compound & case & method & remark & result \\
\hline
gaseous SnMe3(OH)⁺ & doublet, cation of: hydroxotrimethyltin & ωB97X-D3(BJ) & - & center-to-ligand d_min(Sn–C) 2.099 Å; longest Sn(center)–C(ligand) distance 2.491 Å; interatomic distance d(Sn-O) 1.925 Å; smallest angle subtended at tin by two bonded carbon atoms 97 deg; maximum bond angle θ(C-Sn-C) 133 deg; minimum bond angle θ(C–Sn–O) 93 deg \\
gaseous SnMe3(NSi2H6)⁻ & doublet, anion of: (disilylamido)trimethyltin & ωB97X-D3(BJ) & the ion is at best metastable & center-to-ligand d_min(Sn–C) 2.171 Å; longest Sn(center)–C(ligand) distance 2.262 Å; interatomic distance d(Sn-N) 2.350 Å; smallest angle subtended at tin by two bonded carbon atoms 98 deg; maximum bond angle θ(C-Sn-C) 103 deg; minimum bond angle θ(C–Sn–N) 92 deg \\
gaseous Sn(allyl)Me3 & name: (allyl)trimethyltin & ωB97X-D3(BJ) & - & center-to-ligand d_min(Sn–C) 2.134 Å; longest Sn(center)–C(ligand) distance 3.844 Å; smallest angle subtended at tin by two bonded carbon atoms 110 deg; maximum bond angle θ(C-Sn-C) 111 deg; smallest C-Sn-allyl angle 90 degrees; largest C-Sn-allyl angle 135 degrees \\
gaseous SnMe3(OSiMe3)⁺ & doublet, cation of: trimethyl(trimethylsiloxo)tin & ωB97X-D3(BJ) & - & center-to-ligand d_min(Sn–C) 2.104 Å; longest Sn(center)–C(ligand) distance 2.117 Å; interatomic distance d(Sn-O) 2.062 Å; smallest angle subtended at tin by two bonded carbon atoms 115 deg; maximum bond angle θ(C-Sn-C) 118 deg; angle between the Sn–C and Sn–O bonds 101 deg \\
gaseous SnEt3Cl⁺ & doublet, cation of: chlorotriethyltin & ωB97X-D3(BJ) & - & center-to-ligand d_min(Sn–C) 2.115 Å; longest Sn(center)–C(ligand) distance 2.452 Å; interatomic distance d(Sn-Cl) 2.289 Å; smallest angle subtended at tin by two bonded carbon atoms 98 deg; maximum bond angle θ(C-Sn-C) 133 deg; minimum bond angle θ(C–Sn–Cl) 95 deg \\
gaseous SnMe2Cl2⁺ & doublet, cation of: dichlorodimethyltin & ωB97X-D3(BJ) & - & center-to-ligand d_min(Sn–C) 2.105 Å; longest Sn(center)–C(ligand) distance 2.461 Å; tin–chlorine distance (centre to ligand) 2.254 Å; angle C-Sn-C 103 deg; minimum bond angle θ(C–Sn–Cl) 96 deg; maximum bond angle θ(C-Sn-Cl) 121 deg \\
gaseous SnMe2(OH) & name: hydroxodimethyltin & ωB97X-D3(BJ) & - & center-to-ligand d_min(Sn–C) 2.146 Å; longest Sn(center)–C(ligand) distance 2.160 Å; interatomic distance d(Sn-O) 1.987 Å; angle C-Sn-C 111 deg; minimum bond angle θ(C–Sn–O) 100 deg; maximum bond angle θ(C-Sn-O) 106 deg \\
gaseous SnCpCl3⁻ & doublet, anion of: trichloro(cyclopentadienyl)tin & ωB97X-D3(BJ) & - & center-to-ligand d_min(Sn–C) 2.415 Å; longest Sn(center)–C(ligand) distance 3.602 Å; center-to-ligand d_min(Sn–Cl) 2.410 Å; longest Sn(center)–Cl(ligand) distance 2.483 Å; angle Cl-Sn-Cl 98 deg; lowest value of ∠Cl–Sn–Cp 109 deg \\
gaseous Sn(allyl)Me3⁻ & doublet, anion of: (allyl)trimethyltin & ωB97X-D3(BJ) & the ion is at best metastable & center-to-ligand d_min(Sn–C) 2.182 Å; longest Sn(center)–C(ligand) distance 4.029 Å; smallest angle subtended at tin by two bonded carbon atoms 96 deg; maximum bond angle θ(C-Sn-C) 101 deg; smallest C-Sn-allyl angle 79 degrees; largest C-Sn-allyl angle 174 degrees \\
gaseous SnMe(vinyl)⁻ & doublet, anion of: methyl(vinyl)tin & ωB97X-D3(BJ) & - & center-to-ligand d_min(Sn–C) 2.196 Å; longest Sn(center)–C(ligand) distance 2.234 Å; angle C-Sn-C 94 deg \\
gaseous SnMe3(nBu) & - & PBE0-D3(BJ) & - & shortest Sn-C distance, centre to ligand 2.151 Å; maximum Sn-C distance between the central atom and its ligands 2.164 Å; central Sn atomic charge from intrinsic atomic orbitals 1.16 e; central-atom Sn charge from Bader charge analysis 1.59 e \\
gaseous Sn(allyl)Me3⁺ & doublet, cation of: (allyl)trimethyltin & ωB97X-D3(BJ) & - & center-to-ligand d_min(Sn–C) 2.107 Å; longest Sn(center)–C(ligand) distance 3.642 Å; smallest angle subtended at tin by two bonded carbon atoms 117 deg; maximum bond angle θ(C-Sn-C) 118 deg; smallest C-Sn-allyl angle 85 degrees; largest C-Sn-allyl angle 119 degrees \\